Simulation summary

Task: estimate the r²SCAN result for Zr3CoPd2Ge3 in No. 38.
Answer: energy of formation -0.81 eV/atom

Q: What does GGA-PBEsol give for Mo6Al7 in R-3m?
A: The energy of formation is -0.10 eV/atom.

Task: estimate the GGA-PBEsol result for MgPd4Zn4 in No. 139.
Answer: energy of formation -0.44 eV/atom

Task: estimate the HSE result for Hf4Pd3Au in No. 6.
Answer: energy of formation -0.70 eV/atom

Task: estimate the TM result for ScPd5In2 in No. 139 (remark: doubtful: it includes the strain energy of another functional's geometry).
Answer: energy of formation -0.67 eV/atom

Task: estimate the GGA-PBEsol result for Ti2MnFeIr2Al2 in No. 115.
Answer: energy of formation -0.77 eV/atom

Task: estimate the SevenNet-l3i5 (machine-learned potential) result for BiNbSe4 in No. 52.
Answer: energy of formation -0.41 eV/atom

Task: estimate the MACE-MPA-0 (machine-learned potential) result for PbSiN2 in No. 122 (remark: doubtful: it relaxed to a cell whose proportions differ from the given one's by over 8%).
Answer: energy of formation -0.39 eV/atom

Q: What does GGA-PBEsol give for ordered CuIn0.5Al0.5S0.5Se1.5 in No. 1?
A: The energy of formation is -0.54 eV/atom.

Q: What does r²SCAN+rVV10 give for ordered SrZr0.5Hf0.5O3 in No. 14 (remark: doubtful: it includes the strain energy of another functional's geometry)?
A: The energy of formation is -3.76 eV/atom.

Q: What does vdW-DF give for Zn2Hg2S3Te in R3m (remark: doubtful: it includes the strain energy of another functional's geometry)?
A: The energy of formation is -0.46 eV/atom.

Q: What does TM give for CoNiAgAl3 in I4/mmm (I4/mmm order with 100% unlike pairs) (remark: doubtful: it includes the strain energy of another functional's geometry)?
A: The energy of formation is -0.40 eV/atom.

Q: What does DFT-LDA give for V2Mn3CoSn2 in No. 160 (remark: doubtful: it includes the strain energy of another functional's geometry)?
A: The energy of formation is -0.03 eV/atom.

Task: estimate the r²SCAN result for TiVO4 in No. 31.
Answer: energy of formation -2.91 eV/atom

Q: What does BEEF-vdW give for TaSn2PtSe8 in No. 156 (remark: doubtful: it includes the strain energy of another functional's geometry)?
A: The energy of formation is -0.39 eV/atom.

Task: estimate the r²SCAN result for Hf2ZrFe4Ge4 in No. 71 (remark: doubtful).
Answer: energy of formation -0.44 eV/atom